With RPBE//rev-vdW-DF2, we obtain for NO adsorbed at the (011) face of IrSi with Si termination (axis convention b < a < c) (remark: the same calculation in rev-vdW-DF2 missed its lab check on binding energies) a harmonic free energy of adsorption at 10 Pa (200 °C) of 0.32 eV, a harmonic free energy of adsorption at 10 Pa (300 °C) of 0.58 eV and a harmonic free energy of adsorption at 10 Pa (400 °C) of 0.84 eV. With rev-vdW-DF2, we obtain for the band of the Si-O stretch of OH bonded to Si (mixed with the motion of the slab's own bonds; one mode per cell) at the reacting site after the step O-H* + SiMe3Cl → O-SiMe2Cl* + CH4 on (101)-oriented alpha-cristobalite SiO$_2$ with 4.9 Q3 Si-OH surface sites per nm² (cell area 1.6 nm²) (remark: such values missed their lab check in r2SCAN+rVV10; the product may have lower forms) a harmonic wavenumber of 944 cm-1. With r2SCAN+rVV10, we obtain for adsorbed Co(CO)$_3$(NO) on clean Pnma NiSi(010), with b the shortest cell edge (adsorbed as the whole molecule, 0.89 per square nanometre) (remark: not checked against measurements; partly dissociated, with a bond stretched by over 18%; the thin slab distorts; the surface is metastable, as it has a lower form; a bond of the surface opens) an adsorption energy (negative if bound) of -3.06 eV. With B3LYP-D4/C-PCM, we obtain for the sixth intermediate in the aqueous cleavage of the Si-N bond of Si(NH2)2F-NHSiH3 (a cluster model of silicon nitride) by water (helped by H2SO4) (3 further explicit waters, etchant at 1 mol/L, its parts already together, associative path; at this point: adduct) a Si-N distance (bond to the leaving group) of 1.914 Å, a Si-O distance (new bond) of 1.618 Å and an angle between the new bond and the bond to the leaving group of 96 degrees. With LAK on r2SCAN geometries, we obtain for a Zn atom (bonded to 4 O; to 5 O without the defect; 2.17 Å from the defect) at an O vacancy (charge +2; the missing O was bonded to 2 Ga and 1 Zn; nearest metals Ga at 1.9 Å, Ga at 2.0 Å, Zn at 2.2 Å, Zn at 3.1 Å and Ga at 3.2 Å) in amorphous Ga-Zn oxide (Ga:Zn = 1:1) (remark: such values missed their lab check; a learned potential made the glass) a quadrupole coupling C_Q of ⁶⁷Zn of 24.8 MHz. With LC-ωPBE-D3(BJ)/SMD//B3LYP-D4, we obtain for the cleavage of the Si-N bond in Si(NH$_2$)$_2$(OH)-NHSiH$_3$ (Si3N4 cluster model) by aqueous HF in the presence of acetic acid (3 more waters included explicitly, 1 mol dm⁻³ etchant with its components already associated, proceeds associatively) (remark: this method missed its lab check) a Gibbs energy of the fourth transition state relative to the separated reactants (2 H transfers, 25 °C) of -11.8 kJ/mol, a Gibbs energy of the fourth intermediate relative to the separated reactants (adduct, 25 °C) of -85.7 kJ/mol, a Gibbs energy of the fifth transition state relative to the separated reactants (Si-N breaks, 25 °C) of -58.0 kJ/mol and a Gibbs energy of the product complex relative to the separated reactants (25 °C) of -94.0 kJ/mol. Calculations on the ligand transfer F* + Si(CH3)4 → CH3* + SiF(CH3)3, which hands CH3 to a top Zn atom (originally bonded to 5 F) on ZnF$_2$(110) surface (1.65 nm² surface cell) with ωB97M-V//r2SCAN+rVV10 (remark: not checked against measurements) yield an adsorption energy before reaction (negative if bound) of -0.91 eV, a reaction energy (from the separated reactants to the separated products) of 0.59 eV, a reaction energy (from the separated reactants to the adsorbed products, before desorption) of -0.49 eV and a desorption energy of the gaseous product of 1.09 eV. With PBE0-D3(BJ)//ωB97X-D3(BJ), we obtain for the gas-phase dissociative ionization e⁻ + Ta(NMe2) → Ta + NMe2⁺ + 2 e⁻ (remark: not checked against measurements; an atom's spin-orbit lowering may be too small; a ground state's spin is unsure; the ion is taken intact, though it has a lower isomer) a thermochemical threshold energy at 0 K of 12.26 eV. Calculations on Ta solute at the Σ9(221)[1$\bar{1}$0] STGB in bcc Mo (solute coverage of one atom per 0.89 nm²) with RPBE (remark: only its sign in r2SCAN was checked against measurements) yield a Rice-Wang change in the work of separation per solute atom (negative if embrittling) (solute left where the cleavage finds it) of 0.37 eV. With DD-r2SCAN, we obtain for the complex formed by C-site P and an O interstitial in 4H-silicon carbide (ground-state structure at each charge state q) (remark: not checked against measurements) a relaxation volume (charge -1, Fermi level at the valence band top) of 22.0 Å³, a relaxation volume (charge -1, Fermi level at the conduction band bottom) of 21.5 Å³, a slope of the formation energy with tensile biaxial strain in the (001) plane (charge -1, Fermi level at the valence band top) of -540 meV/%, a slope of the formation energy with tensile strain under uniaxial stress along [100] (charge -1, Fermi level at the valence band top, minimum over orientations) of -220 meV/% and a slope of the formation energy with tensile strain under uniaxial stress along [100] (charge -1, Fermi level at the valence band top, maximum over orientations) of -206 meV/%. With r2SCAN+rVV10, we obtain for the 180° domain boundary on (10$\bar{1}$0) in wurtzite Al$_{0.574}$Mg$_{0.213}$Ti$_{0.213}$N (zigzag inversion domain boundary (IDB*), single random configuration of 216 sites) a mean bond length of Al (inside a domain) of 1.900 Å, a mean bond length of Mg (inside a domain) of 2.061 Å, a mean bond length of Ti (inside a domain) of 1.930 Å, a mean bond length of Al (at the wall) of 1.896 Å, a mean bond length of Mg (at the wall) of 2.076 Å and a mean bond length of Ti (at the wall) of 1.927 Å. Calculations on a 4-layer stack of BN in Ab Ca Bc Cb stacking (sites lettered from the bottom, anions in capitals) with LDA (remark: not checked against measurements) yield a spacing between the facing atomic planes of layers 1 and 2 (from the bottom) of 3.228 Å, a spacing between the facing atomic planes of layers 2 and 3 (from the bottom) of 3.228 Å and a spacing between the facing atomic planes of layers 3 and 4 (from the bottom) of 3.248 Å. Calculations on the reaction SnCl4(g) → SnCl3* + Cl* (dissociative adsorption) at two neighbouring rebonded atoms at a step's foot (bare Si and bare Si) on otherwise hydrogen-terminated Si(001) 2x1 surface with rebonded SB-type steps (4.73 nm² surface cell) with r2SCAN+rVV10 (remark: not checked against measurements) yield a reaction energy (from the separated reactants to the product) of -3.46 eV. Calculations on a Zn atom (bonded to 4 O; to 5 O without the defect; 2.30 Å from the defect) at interstitial H (charge +1; as a hydroxyl; nearest metals Zn at 2.3 Å, Zn at 2.4 Å, Zn at 2.5 Å, In at 2.5 Å and In at 2.7 Å) in a-InGaZnO$_4$ with r2SCAN (remark: such values missed their lab check; a learned potential made the glass) yield a quadrupole coupling C_Q of ⁶⁷Zn of -21.0 MHz and a field-gradient asymmetry η of 0.77. With rev-vdW-DF2, we obtain for dissociation of adsorbed AlH(CH$_3$)$_2$Cl into Al(CH$_3$)$_2$Cl* and H* on Al-terminated θ-CuAl$_2$(001) (remark: this method missed its lab check; an adsorbate has partly split) an activation barrier from the adsorbed reactant of 0.43 eV. With transition-state theory on r2SCAN+rVV10 with PBEsol's prefactor, we obtain for a lone rhodium adatom at a B step on Rh(111) whose edge has nickel in every second site (remark: this method missed its lab check on barriers; functionals disagree on its spin; the slab's magnetism may be an artefact; the added element's arrangement is assumed) a rate per path of hopping along the step's foot (25 °C) of 460 s⁻¹, a rate per path of hopping along the step's foot (100 °C) of 37000 s⁻¹, a rate per path of hopping along the step's foot (250 °C) of 5.6e+06 s⁻¹ and a rate per path of hopping along the step's foot (400 °C) of 9e+07 s⁻¹. Calculations on Ti-site W in TiAlN$_2$ in #141 (alloy with an ordered atomic arrangement) with optB86b-vdW on r2SCAN geometries (remark: not checked against measurements) yield a solution energy (against bulk W and bulk Ti) of 3.22 eV. Calculations on the reaction O-H* + HfCl4 → O-HfCl3* + HCl at a full inhibitor layer of butylamine (bound by BuNH2 + OH* → C4H10N* + H2O; 4.2 per nm²) on amorphous HfO2 with 6.7 OH per nm² (1.19 nm² cell) with rev-vdW-DF2//r2SCAN+rVV10 (remark: not checked against measurements; one patch of a glass that a learned potential made) yield a reaction energy (from the separated reactants to the separated products) of -0.18 eV. With ωB97X-D3(BJ), we obtain for gaseous TaI (name: tantalum monoiodide) (remark: a ground state's spin is unsure) a zero-point energy of 0.013 eV and a harmonic wavenumber of 211 cm-1. With r2SCAN-D4//ωB97X-D3(BJ), we obtain for the electron-induced dipolar dissociation of gaseous RhOF$_2$ into F⁻ and RhOF⁺ (remark: not checked against measurements) a thermochemical threshold energy at 0 K of 10.59 eV. Calculations on gaseous Rh(allyl)(CO)2 (name: (allyl)dicarbonylrhodium) with ωB97M-V//ωB97X-D3(BJ) yield a C 2p share of the extra electron's orbital in the relaxed anion of 57 %, a Rh 4d share of the extra electron's orbital in the relaxed anion of 14 %, a O 2p share of the extra electron's orbital in the relaxed anion of 13 %, a C 2s share of the extra electron's orbital in the relaxed anion of 5 %, a share of the extra electron's orbital in the relaxed anion that lies outside the free atoms' occupied shells of 10 % and a root-mean-square radius of the extra electron's orbital in the relaxed anion of 2.3 Å. With r2SCAN+rVV10, we obtain for Na/Al co-substituted wurtzite ZnO with cation-site fractions of 16.7% Na and 16.7% Al (stress-free, Zn$_{32}$Na$_8$Al$_8$O$_{48}$ SQS supercell, one configuration) a mean Born effective charge of O (perpendicular to c) of -1.95 e and a mean Born effective charge of O (along c) of -2.00 e. With HSE06 on r2SCAN geometries, we obtain for an In atom (bonded to 5 O; 3.27 Å from the defect) at interstitial H (charge +1; as a hydroxyl; nearest metals Zn at 2.5 Å, In at 2.6 Å, In at 2.7 Å, In at 2.9 Å and In at 3.2 Å) in amorphous In-Ga-Zn oxide (In:Ga:Zn = 2:1:1) (remark: such values missed their lab check, which had only other elements; a learned potential made the glass; the sign means little, as η is near 1) a quadrupole coupling C_Q of ¹¹⁵In of 190 MHz. Calculations on an N atom (bonded to N) of intact adsorbed N2 on bare Ru(0001) (coverage 0.99 per nm²) with r2SCAN on r2SCAN+rVV10 geometries yield a Bader charge of N (ground state) of 0.33 e, a Bader charge of N (with the core hole, counting its charge) of -0.65 e and an adsorbate's gain of Bader electrons with the core hole (which overstates the charge transfer) of 1.01.